Simulation summary

At the r2SCAN level, cubic Y₆Al₂N in Fm-3m shows a total magnetic moment per atom of 0.00 μB/atom.

At the r²SCAN+rVV10 level, Cu (111)/PbF₂ (111) shows a closest atomic contact across the interface of 2.22 Å and a dipole potential step across the interface of 0.924 eV.

At the r²SCAN+rVV10 level, Lu (0001)/CaMg₂Sb₂ (0001) (remark: this method failed a lab check: work of separation) shows a work of separation of 1.52 J/m2.

According to r²SCAN+rVV10 with HSE06 band edges, the NaYS₂ (0001)/K₂PtS₂ (011) heterointerface, fit 2 has a valence band offset (NaYS₂ relative to K₂PtS₂) of -1.15 eV and a conduction band offset (NaYS₂ relative to K₂PtS₂) of -0.377 eV.